Calculated properties

r2SCAN+U shifted to the HSE06 gap run on MnSb2O6 (manganese antimonate) [P321, no. 150] finished: long-wavelength refractive index = 1.97, ion-clamped dielectric constant = 3.87, 589 nm refractive index = 2.02, Δn(λ → ∞) = 0.041, refractive-index anisotropy at 589 nm = 0.039, threshold energy for direct absorption of 1 per micrometer = 3.00 eV
r2SCAN shifted to the HSE06 gap run on AgH3F4 [R-3c, no. 167] finished: long-wavelength refractive index = 1.46, ion-clamped dielectric constant = 2.14, 589 nm refractive index = 1.47, Δn(λ → ∞) = 0.037, refractive-index anisotropy at 589 nm = 0.037, Abbe no. = 84
r2SCAN+rVV10 shifted to the HSE06 gap run on SnCl2·2H2O [P21/c] finished: long-wavelength refractive index = 1.86, ion-clamped dielectric constant = 3.46, 589 nm refractive index = 1.91, Δn(λ → ∞) = 0.127, refractive-index anisotropy at 589 nm = 0.147, Abbe no. = 23
r2SCAN+rVV10 shifted to the HSE06 gap run on Sr2AcPaP4 [P2/m, no. 10] finished: long-wavelength refractive index = 3.31, ion-clamped dielectric constant = 11.0, 589 nm refractive index = 3.51, Δn(λ → ∞) = 0.289, refractive-index anisotropy at 589 nm = 0.699, threshold energy for direct absorption of 1 per micrometer = 1.06 eV
r2SCAN+rVV10 shifted to the HSE06 gap run on CsBaAsS4 [Pnma, no. 62] finished: long-wavelength refractive index = 2.12, ion-clamped dielectric constant = 4.48, 589 nm refractive index = 2.20, Δn(λ → ∞) = 0.051, refractive-index anisotropy at 589 nm = 0.079, Abbe no. = 17
r2SCAN+rVV10 shifted to the HSE06 gap run on RaRuCl6 [C2/c, no. 15] finished: long-wavelength refractive index = 2.01, ion-clamped dielectric constant = 4.04, 589 nm refractive index = 2.15, Δn(λ → ∞) = 0.139, refractive-index anisotropy at 589 nm = 0.199, threshold energy for direct absorption of 1 per micrometer = 2.01 eV
r2SCAN shifted to the HSE06 gap run on Mg2NF [R-3m, no. 166] finished: long-wavelength refractive index = 1.83, ion-clamped dielectric constant = 3.35, 589 nm refractive index = 1.95, Δn(λ → ∞) = 0.082, refractive-index anisotropy at 589 nm = 0.006, threshold energy for direct absorption of 1 per micrometer = 2.09 eV
r2SCAN+rVV10 shifted to the HSE06 gap run on Cs3Er2PuS6 [C2/m, no. 12] finished: long-wavelength refractive index = 2.11, ion-clamped dielectric constant = 4.46, 589 nm refractive index = 2.19, Δn(λ → ∞) = 0.087, refractive-index anisotropy at 589 nm = 0.114, threshold energy for direct absorption of 1 per micrometer = 2.71 eV
r2SCAN shifted to the HSE06 gap run on La3In2Ga3O12 [Ia-3d, no. 230] finished: long-wavelength refractive index = 1.92, ion-clamped dielectric constant = 3.70, 589 nm refractive index = 1.96, Abbe no. = 40, threshold energy for direct absorption of 1 per micrometer = 4.68 eV, computed absorption threshold measured from the band-gap energy = 0.13 eV
r2SCAN+rVV10 shifted to the HSE06 gap run on C8H32Mg2N2O24 [P-1, no. 2] finished: long-wavelength refractive index = 1.56, ion-clamped dielectric constant = 2.43, 589 nm refractive index = 1.58, Δn(λ → ∞) = 0.108, refractive-index anisotropy at 589 nm = 0.121, Abbe no. = 35
r2SCAN shifted to the HSE06 gap run on LaCuO3 [Pm-3m, no. 221] finished: long-wavelength refractive index = 3.44, ion-clamped dielectric constant = 11.9, 589 nm refractive index = 5.82, threshold energy for direct absorption of 1 per micrometer = 2.27 eV, computed absorption threshold measured from the band-gap energy = 0.72 eV, threshold energy for direct absorption of 10 per micrometer = 2.27 eV
r2SCAN+rVV10 shifted to the HSE06 gap run on RbAl(NH2)4 [P4/n, no. 85] finished: long-wavelength refractive index = 1.63, ion-clamped dielectric constant = 2.66, 589 nm refractive index = 1.65, Δn(λ → ∞) = 0.020, refractive-index anisotropy at 589 nm = 0.024, Abbe no. = 46
r2SCAN shifted to the HSE06 gap run on Fr3CuF6 [P-1, no. 2] finished: long-wavelength refractive index = 1.63, ion-clamped dielectric constant = 2.65, 589 nm refractive index = 1.66, Δn(λ → ∞) = 0.001, refractive-index anisotropy at 589 nm = 0.001, Abbe no. = 28
r2SCAN+rVV10 shifted to the HSE06 gap run on Sr2CaSnS4 [P2/m] finished: long-wavelength refractive index = 2.44, ion-clamped dielectric constant = 5.94, 589 nm refractive index = 2.62, Δn(λ → ∞) = 0.030, refractive-index anisotropy at 589 nm = 0.037, threshold energy for direct absorption of 1 per micrometer = 2.76 eV
r2SCAN shifted to the HSE06 gap run on Rb2PbF6 [P-3m1] finished: long-wavelength refractive index = 1.52, ion-clamped dielectric constant = 2.31, 589 nm refractive index = 1.53, Δn(λ → ∞) = 0.025, refractive-index anisotropy at 589 nm = 0.026, Abbe no. = 53
r2SCAN+rVV10 shifted to the HSE06 gap run on NaBaTbBr6 [P-31c, no. 163] finished: long-wavelength refractive index = 1.77, ion-clamped dielectric constant = 3.12, 589 nm refractive index = 1.80, Δn(λ → ∞) = 0.005, refractive-index anisotropy at 589 nm = 0.005, Abbe no. = 31